First-principles data

We ran GGA-PBEsol on Li2RhAs (F-43m) and found that its ρ is 6.24 g/cm^3 and its total density of states (TDOS) at E_F is 0.49 per eV per atom.